Calculated properties

| compound | symmetry | theory | net moment [μB/atom] |
|---|---|---|---|
| neptunium plutonium oxide (NpPuO6) | P-1 | r2SCAN | 0.12 |